Q: What does r2SCAN+rVV10 shifted to the HSE06 gap give for RhLiK2Cl6 (P-3m1, no. 164)?
A: The long-wavelength refractive index is 1.83, the ion-clamped dielectric constant is 3.33, the optical constant n at 589 nm is 1.87, the optical anisotropy Δn in the long-wavelength limit is 0.002, the refractive-index anisotropy at 589 nm is 0.000 and the Abbe number (ν_d) is 23.

Q: What does r2SCAN shifted to the HSE06 gap + SOC give for BiCa3P (C2/c, no. 15)?
A: The long-wavelength refractive index is 3.07, the ion-clamped dielectric constant is 9.42, the optical constant n at 589 nm is 4.01, the optical anisotropy Δn in the long-wavelength limit is 0.078, the refractive-index anisotropy at 589 nm is 0.263 and the direct optical absorption onset E_onset at 1 μm⁻¹ is 1.29 eV.

Task: estimate the r2SCAN+rVV10 shifted to the HSE06 gap result for MnYKSe3 (Cmcm, no. 63).
Answer: long-wavelength refractive index 2.30, ion-clamped dielectric constant 5.28, optical constant n at 589 nm 2.45, optical anisotropy Δn in the long-wavelength limit 0.182, refractive-index anisotropy at 589 nm 0.262 and Abbe number (ν_d) 10

Q: What does r2SCAN+rVV10 shifted to the HSE06 gap give for TlZnPuS3 (Cmcm)?
A: The long-wavelength refractive index is 2.38, the ion-clamped dielectric constant is 5.65, the optical constant n at 589 nm is 2.50, the optical anisotropy Δn in the long-wavelength limit is 0.164, the refractive-index anisotropy at 589 nm is 0.233 and the direct optical absorption onset E_onset at 1 μm⁻¹ is 2.88 eV.

Q: What does r2SCAN+rVV10 shifted to the HSE06 gap give for C14H6Ag2N2NiO10 (P-1, no. 2)?
A: The long-wavelength refractive index is 1.88, the ion-clamped dielectric constant is 3.52, the optical constant n at 589 nm is 1.93, the optical anisotropy Δn in the long-wavelength limit is 0.278, the refractive-index anisotropy at 589 nm is 0.321 and the Abbe number (ν_d) is 19.

Q: What does r2SCAN shifted to the HSE06 gap give for YKP4O12 (P2_1, no. 4)?
A: The long-wavelength refractive index is 1.60, the ion-clamped dielectric constant is 2.56, the optical constant n at 589 nm is 1.61, the optical anisotropy Δn in the long-wavelength limit is 0.007, the refractive-index anisotropy at 589 nm is 0.008 and the Abbe number (ν_d) is 80.

Q: What does r2SCAN shifted to the HSE06 gap give for CdRbCsF4 (I4mm, no. 107)?
A: The long-wavelength refractive index is 1.50, the ion-clamped dielectric constant is 2.25, the optical constant n at 589 nm is 1.51, the optical anisotropy Δn in the long-wavelength limit is 0.005, the refractive-index anisotropy at 589 nm is 0.005 and the Abbe number (ν_d) is 77.

Q: What does r2SCAN+rVV10 shifted to the HSE06 gap give for C18H14N2O4Zn (C2/c)?
A: The long-wavelength refractive index is 1.71, the ion-clamped dielectric constant is 2.92, the optical constant n at 589 nm is 1.75, the optical anisotropy Δn in the long-wavelength limit is 0.239, the refractive-index anisotropy at 589 nm is 0.264 and the Abbe number (ν_d) is 27.

Q: What does r2SCAN shifted to the HSE06 gap give for Ta6Th2O19 (P6_3/mcm, no. 193)?
A: The long-wavelength refractive index is 2.13, the ion-clamped dielectric constant is 4.55, the optical constant n at 589 nm is 2.19, the optical anisotropy Δn in the long-wavelength limit is 0.039, the refractive-index anisotropy at 589 nm is 0.043 and the Abbe number (ν_d) is 30.

Task: estimate the r2SCAN+rVV10 shifted to the HSE06 gap result for LiGaZrCl6 (P-31c).
Answer: long-wavelength refractive index 1.97, ion-clamped dielectric constant 3.89, optical constant n at 589 nm 2.07, optical anisotropy Δn in the long-wavelength limit 0.026, refractive-index anisotropy at 589 nm 0.042 and Abbe number (ν_d) 12

Q: What does r2SCAN+U+rVV10 shifted to the HSE06 gap give for TlGeVCl6 (P312, no. 149)?
A: The long-wavelength refractive index is 2.04, the ion-clamped dielectric constant is 4.16, the optical constant n at 589 nm is 1.99, the optical anisotropy Δn in the long-wavelength limit is 0.142, the refractive-index anisotropy at 589 nm is 0.034 and the direct optical absorption onset E_onset at 1 μm⁻¹ is 1.90 eV.

Q: What does r2SCAN shifted to the HSE06 gap + SOC give for Ra2TeF2 (I4/mmm)?
A: The long-wavelength refractive index is 2.06, the ion-clamped dielectric constant is 4.25, the optical constant n at 589 nm is 2.16, the optical anisotropy Δn in the long-wavelength limit is 0.070, the refractive-index anisotropy at 589 nm is 0.100 and the Abbe number (ν_d) is 15.

Task: estimate the r2SCAN shifted to the HSE06 gap result for BaGe2 (P4332).
Answer: long-wavelength refractive index 5.03, ion-clamped dielectric constant 25.3, optical constant n at 589 nm 4.01, direct optical absorption onset E_onset at 1 μm⁻¹ 0.60 eV, calculated onset–gap separation (E_onset − E_gap) 0.14 eV and direct optical absorption onset E_onset at 10 μm⁻¹ 1.08 eV

Task: estimate the r2SCAN+U shifted to the HSE06 gap result for FeMnSi2O6 (C2/c, no. 15).
Answer: long-wavelength refractive index 1.73, ion-clamped dielectric constant 3.01, optical constant n at 589 nm 1.76, optical anisotropy Δn in the long-wavelength limit 0.039, refractive-index anisotropy at 589 nm 0.042 and Abbe number (ν_d) 48

Q: What does r2SCAN shifted to the HSE06 gap give for NbRhO4 (I4_1md, no. 109)?
A: The long-wavelength refractive index is 2.67, the ion-clamped dielectric constant is 7.13, the optical constant n at 589 nm is 2.88, the optical anisotropy Δn in the long-wavelength limit is 0.059, the refractive-index anisotropy at 589 nm is 0.036 and the direct optical absorption onset E_onset at 1 μm⁻¹ is 2.64 eV.

Q: What does r2SCAN+U shifted to the HSE06 gap give for CeKFr2F6 (Fm-3m, no. 225)?
A: The long-wavelength refractive index is 1.51, the ion-clamped dielectric constant is 2.29, the optical constant n at 589 nm is 1.52, the Abbe number (ν_d) is 75, the direct optical absorption onset E_onset at 1 μm⁻¹ is 5.20 eV and the calculated onset–gap separation (E_onset − E_gap) is 1.80 eV.

Q: What does r2SCAN+rVV10 shifted to the HSE06 gap give for ErIBr2 (C2/m, no. 12)?
A: The long-wavelength refractive index is 1.95, the ion-clamped dielectric constant is 3.78, the optical constant n at 589 nm is 2.00, the optical anisotropy Δn in the long-wavelength limit is 0.065, the refractive-index anisotropy at 589 nm is 0.078 and the Abbe number (ν_d) is 23.

Task: estimate the r2SCAN+rVV10 shifted to the HSE06 gap result for BiCa2Ba2SbS (I4mm, no. 107).
Answer: long-wavelength refractive index 2.98, ion-clamped dielectric constant 8.86, optical constant n at 589 nm 3.83, optical anisotropy Δn in the long-wavelength limit 0.176, refractive-index anisotropy at 589 nm 0.142 and direct optical absorption onset E_onset at 1 μm⁻¹ 1.04 eV

Q: What does r2SCAN+rVV10 shifted to the HSE06 gap give for SnCO3 (Pnma, no. 62)?
A: The long-wavelength refractive index is 1.95, the ion-clamped dielectric constant is 3.81, the optical constant n at 589 nm is 2.01, the optical anisotropy Δn in the long-wavelength limit is 0.272, the refractive-index anisotropy at 589 nm is 0.300 and the Abbe number (ν_d) is 24.

Task: estimate the r2SCAN+rVV10 shifted to the HSE06 gap result for C10H12Co2N2O10 (P2_1/c, no. 14).
Answer: long-wavelength refractive index 1.66, ion-clamped dielectric constant 2.74, optical constant n at 589 nm 1.69, optical anisotropy Δn in the long-wavelength limit 0.069, refractive-index anisotropy at 589 nm 0.080 and Abbe number (ν_d) 25

Task: estimate the r2SCAN+rVV10 shifted to the HSE06 gap result for orthorhombic SiSe2.
Answer: long-wavelength refractive index 2.28, ion-clamped dielectric constant 5.21, optical constant n at 589 nm 2.39, optical anisotropy Δn in the long-wavelength limit 0.257, refractive-index anisotropy at 589 nm 0.284 and Abbe number (ν_d) 17

Task: estimate the r2SCAN shifted to the HSE06 gap result for ZrNpCaO6 (P-31c, no. 163).
Answer: long-wavelength refractive index 2.01, ion-clamped dielectric constant 4.03, optical constant n at 589 nm 2.06, optical anisotropy Δn in the long-wavelength limit 0.214, refractive-index anisotropy at 589 nm 0.234 and Abbe number (ν_d) 30

Q: What does r2SCAN shifted to the HSE06 gap give for SnPbCa2S4 (P2/m, no. 10)?
A: The long-wavelength refractive index is 2.72, the ion-clamped dielectric constant is 7.37, the optical constant n at 589 nm is 2.98, the optical anisotropy Δn in the long-wavelength limit is 0.032, the refractive-index anisotropy at 589 nm is 0.065 and the direct optical absorption onset E_onset at 1 μm⁻¹ is 2.55 eV.

Task: estimate the r2SCAN+rVV10 shifted to the HSE06 gap result for Sm(IO3)3·2H2O (P-1, no. 2).
Answer: long-wavelength refractive index 1.93, ion-clamped dielectric constant 3.71, optical constant n at 589 nm 1.97, optical anisotropy Δn in the long-wavelength limit 0.063, refractive-index anisotropy at 589 nm 0.069 and Abbe number (ν_d) 31